DFT (r2SCAN) run on SrNb7O9 in P4/mmm, neutral Nb vacancy (site 2 of 3), 34-atom cell finished: mean radial displacement of the defect's first coordination shell (positive outward) = 0.062 angstrom, maximum host-atom displacement = 0.398 angstrom
DFT (r2SCAN) run on PdAu5In2 in Pbam, no. 55, neutral gold monovacancy (V_{Au}) (site 3 of 3), 32-atom cell finished: mean radial displacement of the defect's first coordination shell (positive outward) = -0.065 angstrom, maximum host-atom displacement = 0.325 angstrom
DFT-PBEsol run on EuGaGe in P63/mmc, no. 194, neutral gallium monovacancy (V_{Ga}), 36-atom cell finished: mean radial displacement of the defect's first coordination shell (positive outward) = -0.096 angstrom, maximum host-atom displacement = 0.181 angstrom
DFT (r2SCAN) run on PtAu15 in P-6m2, no. 187, neutral gold monovacancy (V_{Au}) (site 3 of 5), 32-atom cell finished: mean radial displacement of the defect's first coordination shell (positive outward) = -0.050 angstrom, maximum host-atom displacement = 0.123 angstrom
DFT-PBEsol run on In2Al3PAs4 in P1, neutral P-on-As antisite (site 2 of 4), 30-atom cell finished: mean radial displacement of the defect's first coordination shell (positive outward) = -0.063 angstrom, maximum host-atom displacement = 0.071 angstrom
DFT-PBEsol run on CdZnSiO4 in Cm, neutral Cd vacancy (6-fold site), 28-atom cell finished: mean radial displacement of the defect's first coordination shell (positive outward) = 0.052 angstrom, maximum host-atom displacement = 1.308 angstrom
DFT (r2SCAN) run on Rh3NiAl6 in P3m1, no. 156, neutral rhodium monovacancy (V_{Rh}) (site 2 of 3), 30-atom cell finished: mean radial displacement of the defect's first coordination shell (positive outward) = 0.006 angstrom, maximum host-atom displacement = 0.103 angstrom
DFT (r2SCAN) run on Ir5RhAl6 in Cmmm, no. 65, neutral antisite rhodium on the iridium sublattice (Rh_{Ir}) (site 2 of 3), 36-atom cell finished: mean radial displacement of the defect's first coordination shell (positive outward) = -0.008 angstrom, maximum host-atom displacement = 0.010 angstrom
DFT (r2SCAN) run on Sc2TeS in R3m, no. 160, neutral sulfur monovacancy (V_{S}), 28-atom cell finished: mean radial displacement of the defect's first coordination shell (positive outward) = -0.013 angstrom, maximum host-atom displacement = 0.081 angstrom
hybrid DFT (HSE06) run on AcCuTeO6 in P312, no. 149, neutral oxygen monovacancy (V_{O}), 27-atom cell finished: mean radial displacement of the defect's first coordination shell (positive outward) = 0.134 angstrom, maximum host-atom displacement = 0.595 angstrom
DFT (r2SCAN) run on Mg2Ga3AlO8 in C2/m, no. 12, neutral oxygen monovacancy (V_{O}) (next to 1 Al, 2 Ga and 1 Mg), 28-atom cell finished: mean radial displacement of the defect's first coordination shell (positive outward) = -0.015 angstrom, maximum host-atom displacement = 0.244 angstrom
DFT (r2SCAN) run on Sc2Co2Si in C2/m, no. 12, neutral silicon monovacancy (V_{Si}), 35-atom cell finished: mean radial displacement of the defect's first coordination shell (positive outward) = 0.051 angstrom, maximum host-atom displacement = 0.062 angstrom